SrYCuTe3 (Cmcm) / r2SCAN+rVV10 shifted to the HSE06 gap / refractive index for 589 nm light polarised parallel to the a-axis 3.25 / index of refraction along b at a wavelength of 589 nm 3.29 / n (E ∥ c, λ = 589 nm) 3.30
NpO6RhY (P-31c, no. 163) / HSE06 / calculated E_gap 2.8 eV